r2SCAN run on NaLi2TaO4 in Pmn21 finished: density = 4.70 g/cm³, energy above competing phases = 55 meV/atom, cohesive energy = 5.54 eV/atom
r2SCAN run on NaMgAlO3 in C2/m finished: density = 3.64 g/cm³, energy above competing phases = 76 meV/atom, cohesive energy = 5.27 eV/atom